{"compound": "MgZrPdAg", "space_group": "F-43m", "system": "(110) surface, 9.3 Å film", "method": "r²SCAN", "mean NN distance [Å]": 2.672, "extent of the slab's atomic coordinates along the surface normal [Å]": 8.168, "shortest interatomic distance [Å]": 2.544}
{"compound": "Sc4Zn3Al(11-20) surface", "space_group": "R-3m", "system": "thickness t = 7.0 Å", "method": "r²SCAN", "mean NN distance [Å]": 2.840, "extent of the slab's atomic coordinates along the surface normal [Å]": 5.059, "shortest interatomic distance [Å]": 2.790}
{"compound": "MgBeSe2", "space_group": "I-42d", "system": "(110) surface, 4.0 Å film", "method": "HSE", "mean NN distance [Å]": 2.228, "extent of the slab's atomic coordinates along the surface normal [Å]": 2.593, "shortest interatomic distance [Å]": 2.122}
{"compound": "Y2ZrP3(100) surface", "space_group": "I4/mmm", "system": "thickness t = 7.7 Å", "method": "r²SCAN", "mean NN distance [Å]": 2.664, "extent of the slab's atomic coordinates along the surface normal [Å]": 6.048, "shortest interatomic distance [Å]": 2.568}
{"compound": "LaTiGe(100) surface", "space_group": "P4/nmm", "system": "thickness t = 8.2 Å", "method": "GGA-PBEsol", "mean NN distance [Å]": 2.758, "extent of the slab's atomic coordinates along the surface normal [Å]": 6.490, "shortest interatomic distance [Å]": 2.583}
{"compound": "IrCu3Al6", "system": "(11-20) film, about 8 Å thick, with Co for the outermost Al", "method": "GGA-PBEsol", "mean NN distance [Å]": 2.370, "vertical height h between the lowest and highest atoms [Å]": 6.695, "distance from a substituted site to the nearest host atom in the film [Å]": 2.349}
{"compound": "Ca2Pd2Bi(100) surface", "space_group": "P4/mbm", "system": "thickness t = 11.6 Å", "method": "r²SCAN", "mean NN distance [Å]": 2.871, "extent of the slab's atomic coordinates along the surface normal [Å]": 10.23, "shortest interatomic distance [Å]": 2.758}
{"compound": "IrCu3(100) surface", "space_group": "P4/nmm", "system": "thickness t = 6.7 Å", "method": "r²SCAN", "mean NN distance [Å]": 2.476, "extent of the slab's atomic coordinates along the surface normal [Å]": 5.878, "shortest interatomic distance [Å]": 2.394}
{"compound": "CoPt3Cu2", "space_group": "Pmm2", "system": "(110) surface, 6.5 Å film", "method": "GGA-PBEsol", "mean NN distance [Å]": 2.559, "extent of the slab's atomic coordinates along the surface normal [Å]": 4.494, "shortest interatomic distance [Å]": 2.498}
{"compound": "Rb4BeP2", "space_group": "R-3m", "system": "(11-20) surface, 8.6 Å film", "method": "HSE", "mean NN distance [Å]": 2.743, "extent of the slab's atomic coordinates along the surface normal [Å]": 6.071, "shortest interatomic distance [Å]": 1.993}
{"compound": "SrPbSe2(11-20) surface", "space_group": "R-3m", "system": "thickness t = 4.4 Å", "method": "HSE", "mean NN distance [Å]": 2.826, "extent of the slab's atomic coordinates along the surface normal [Å]": 1.985, "shortest interatomic distance [Å]": 2.775}
{"compound": "Ga2Al3As2Sb3(11-20) surface", "space_group": "R3m", "system": "thickness t = 8.4 Å", "method": "r²SCAN", "mean NN distance [Å]": 2.541, "extent of the slab's atomic coordinates along the surface normal [Å]": 7.228, "shortest interatomic distance [Å]": 2.417}
{"compound": "ZrCo2Ni4(101) surface", "space_group": "I4/mmm", "system": "thickness t = 7.3 Å", "method": "GGA-PBEsol", "mean NN distance [Å]": 2.356, "extent of the slab's atomic coordinates along the surface normal [Å]": 5.804, "shortest interatomic distance [Å]": 2.269}
{"compound": "MgZrAg(101) surface", "space_group": "P4/nmm", "system": "thickness t = 12.6 Å", "method": "r²SCAN", "mean NN distance [Å]": 2.876, "extent of the slab's atomic coordinates along the surface normal [Å]": 11.85, "shortest interatomic distance [Å]": 2.776}
{"compound": "Ti2Bi(100) surface", "space_group": "I4/mmm", "system": "thickness t = 4.1 Å", "method": "r²SCAN", "mean NN distance [Å]": 2.770, "extent of the slab's atomic coordinates along the surface normal [Å]": 3.090, "shortest interatomic distance [Å]": 2.732}
{"compound": "Hg2SiS4(100) surface", "space_group": "I-42m", "system": "thickness t = 8.7 Å", "method": "HSE", "mean NN distance [Å]": 2.201, "extent of the slab's atomic coordinates along the surface normal [Å]": 8.668, "shortest interatomic distance [Å]": 2.103}